Computed values

solution-phase reaction H3PO4 + Si(OH)(OSiH3)(NHSiH3)2 → Si(OH)(NHSiH3)2(OP(O)(OH)2) + SiH3(OH) (solvent: water), purely implicit solvation in pure water, undissociated molecules at 1 M by ωB97M-V/C-PCM//B3LYP-D4 (remark: checked against only a few measurements) => change in Gibbs energy on reaction at 25 °C 9.8 kJ mol⁻¹
aqueous-phase reaction between HF and Si(NH2)2(NHSiH3)2 forming SiH3(NH2) and SiF(NH2)2(NHSiH3), purely implicit solvation in pure water, undissociated molecules at 1 M by DLPNO-CCSD(T)/CBS//B3LYP-D4 plus ωB97M-V/SMD solvation (remark: checked against only a few measurements; the continuum hydrates HF too weakly) => change in Gibbs energy on reaction at 25 °C -80.0 kJ mol⁻¹